Computed values

* B6O18ScSr6Y (R-3, rhombohedral), conduction-band electrons: r²SCAN + spin-orbit coupling (remark: The electrons are so heavy that they may hop rather than move in bands, which the calculation assumes) (S²σ/τ)_max at room temperature 6.8 ×10¹⁰ W/(m K² s), (S²σ/τ)_max at T = 600 K 5.6 ×10¹⁰ W/(m K² s), (S²σ/τ)_max at T = 900 K 4.2 ×10¹⁰ W/(m K² s)
* NaNbS6 (Cc, monoclinic): r²SCAN (remark: signs depend on the cell's orientation) piezoelectric charge constant (d31) 14.0 pC/N, piezoelectric charge constant (d32) -7.2 pC/N, piezoelectric charge constant (d33) -2.3 pC/N, piezoelectric charge constant (d35) -5.1 pC/N
* quadruple perovskite DyCu3Fe4O12 (Im-3): r²SCAN+U and PBEsol+U high-frequency dielectric constant 15.3, ionic part of the relative permittivity 23.3, n 3.91, optical birefringence 0.000, reflectance in the transparent region below the gap 0.352, αe 39.4 Å³ per formula unit
* NaNd2O6Os (P21/c, monoclinic), temperature: 300 K: r²SCAN phonon thermal conductivity in the a direction inside one 100 nm grain 2.2 W/(m K), grain-interior phonon thermal conductivity parallel to b at 100 nm grain size 2.5 W/(m K), c-axis κph within one 100 nm crystallite 2.0 W/(m K)
* MgIn2Se4 (R-3m): r²SCAN+rVV10 nearest-neighbour In–Se distance 2.50 Å, nearest-neighbour Mg–Se distance 2.71 Å
* AgCuGeSe3 (Cc, monoclinic): r²SCAN u_rms(Ag) along a at 298 K 0.177 Å, b-axis RMS displacement of Ag at 298 K 0.167 Å, 298 K rms displacement ⟨u_c²⟩^(1/2) of silver atoms 0.180 Å, u_rms(Cu) along a at 298 K 0.153 Å, b-axis RMS displacement of Cu at 298 K 0.146 Å, 298 K rms displacement ⟨u_c²⟩^(1/2) of copper atoms 0.144 Å
* Y7ScO12 (C2/c), at 300 K: r²SCAN lattice thermal conductivity (κl) along [100] 9.5 W/(m K), LTC along the b-axis 9.5 W/(m K), lattice part of the thermal conductivity along c 9.7 W/(m K)
* BaPt (P63/mmc, hexagonal): r²SCAN + spin-orbit coupling (remark: The undoped crystal's own electrons and holes change the coefficient by 10 μV/K or more up to 10²¹ per cm³ at 300 K, up to 10²¹ at 600 K and up to 10²¹ at 900 K, and the second set's often at heavier doping and lower temperature too. Those values, of which some even have their sign reversed, hang on the overlap, and on giving electrons and holes the same relaxation time. HSE06 gives these bands no gap) undoped thermopower at room temperature with ∇T along a -17 uV/K, undoped thermopower at 600 K with ∇T along a -24 uV/K, undoped thermopower at 900 K with ∇T along a -24 uV/K, intrinsic Seebeck coefficient along the c axis at room temperature 0 uV/K, intrinsic Seebeck coefficient along the c axis at 600 K -4 uV/K, intrinsic Seebeck coefficient along the c axis at 900 K -5 uV/K
* CdSSeZn (R3m, rhombohedral): HSE06 + spin-orbit coupling intrinsic Seebeck coefficient at 900 K with DOS scattering -841 uV/K
* LaY3Se6 (P21/m): r²SCAN+rVV10 average phonon frequency of the La atoms 106 cm^-1, average phonon frequency of the Y atoms 141 cm^-1, average phonon frequency of the Se atoms 138 cm^-1
* Ru3Sb2Ti2 (R3m, rhombohedral): r²SCAN (remark: signs depend on the cell's orientation) Pockels coefficient r33 -1.11 pm/V, Pockels coefficient r51 0.72 pm/V, Pockels coefficient r13 0.32 pm/V, Pockels coefficient r22 -0.26 pm/V
* CuOSeY (P4/nmm, tetragonal): r²SCAN temperature coefficient of the conduction band edge at room temperature (fixed lattice) 0.00 meV/K, CBM ZPR (fixed lattice) -44 meV, electron–phonon renormalisation of the conduction band minimum at room temperature with fixed lattice parameters -35 meV
* O23Rb6Si10 (Amm2, orthorhombic): r²SCAN highest longitudinal-optic (LO) polar mode frequency 1155 cm^-1
* chalcopyrite AgGaS2 (I-42d), electrons: PBEsol on HSE06 bands drift mobility at room temperature 500 cm2/V·s, 300 K thermoelectric weighted mobility (μW) 43 cm2/V·s, diffusivity D (T = 300 K) 13 cm²/s, carrier momentum relaxation time τm at room temperature 58 fs, percentage of resistivity due to acoustic-phonon scattering, rounded to the nearest 5 percent 5, m*_cond(300 K) 0.20 m_0
* BCl2CsO3Zn2 (R32, rhombohedral): r²SCAN atomic volume 23.1 Å³ per atom
* 3C-silicon carbide (F-43m, cubic): r²SCAN constant-volume temperature coefficient of the bandgap at room temperature -0.18 meV/K, explicit (electron-phonon) part of the zero-point shift of Eg -187 meV, phonon-induced band gap shift at room temperature (fixed lattice, including zero-point motion) -212 meV
* AlIrRuTi (F-43m, cubic): r²SCAN rms atomic displacement of titanium per Cartesian direction at 0 K 0.037 Å, rms atomic displacement of ruthenium per Cartesian direction at 0 K 0.030 Å, rms atomic displacement of iridium per Cartesian direction at 0 K 0.026 Å, rms atomic displacement of aluminum per Cartesian direction at 0 K 0.046 Å
* Ho2O2Se (P-3m1, trigonal): r²SCAN Fröhlich polaron constant α of conduction electrons 1.59, Eb (electron polaron) 82 meV, conduction-band polaron mass 0.83 m_0, Fröhlich polaron coupling constant for holes 1.92, hole polaron stabilization energy 100 meV, polaron effective mass mp* (holes) 1.2 m_0
* C4H6FO6Tb (C2/m, monoclinic): r²SCAN+rVV10 (remark: has imaginary modes; without LO-TO splitting) maximum zone-center phonon frequency (no LO-TO splitting) 3521 cm^-1
* ThSe2 (thorium diselenide) (Pnma, orthorhombic): HSE06 high-frequency dielectric constant 9.34, n 3.06, optical birefringence 0.008, reflectance in the transparent region below the gap 0.257, αe 13.4 Å³ per formula unit
* La5NO2S4 (C2/m, monoclinic), conduction-band electrons: r²SCAN + spin-orbit coupling thermoelectric power at room temperature and a carrier density of 1e+18 cm⁻³ -538 uV/K, thermoelectric power at room temperature and a carrier density of 1e+19 cm⁻³ -342 uV/K, thermoelectric power at room temperature and a carrier density of 1e+20 cm⁻³ -164 uV/K, thermoelectric power at room temperature and a carrier density of 1e+21 cm⁻³ -44 uV/K
* Cu3VTe3S (R3m): r²SCAN (remark: signs depend on the cell's orientation) Pockels coefficient r33 -1.16 pm/V, Pockels coefficient r22 -0.98 pm/V, Pockels coefficient r13 0.38 pm/V, Pockels coefficient r51 -0.24 pm/V
* ordered Sr0.5Ca1.5Si (Pmc21, orthorhombic), temperature: 600 K: r²SCAN lattice thermal conductivity (κl) along [100] 1.0 W/(m K), LTC along the b-axis 0.96 W/(m K), lattice part of the thermal conductivity along c 0.94 W/(m K)
* BaSrMgSb2 (Cmc21): HSE06 + spin-orbit coupling undoped electrical conductivity over relaxation time along the a axis at 600 K 0.0012 ×10¹⁸ per Ω m s, undoped electrical conductivity over relaxation time along the a axis at 900 K 0.038 ×10¹⁸ per Ω m s, intrinsic σ/τ along b at 600 K 0.00034 ×10¹⁸ per Ω m s, intrinsic σ/τ along b at 900 K 0.011 ×10¹⁸ per Ω m s, σc/τ (undoped, 600 K) 0.00069 ×10¹⁸ per Ω m s, σc/τ (undoped, 900 K) 0.019 ×10¹⁸ per Ω m s